Computed values

| crystal | system | theory | remark | initial-state energy relative to the isolated neutral site and gas-phase H2 [eV] | apparent activation energy relative to the separated neutral site and gas-phase H2 [eV] | ΔEFS vs. neutral site + H2(g) [eV] |
|---|---|---|---|---|---|---|
| V_O near the a-Al2O3/1L-MoS2 interface | 2.1 Å into the amorphous Al2O3 from interface 1, total charge 0, reaction: the O vacancy + H2 → 2 H on its cations | r2SCAN+rVV10 | one path at one site in one model; may include a change elsewhere in the stack; not checked against measurements | 0.36 | 0.75 | -0.64 |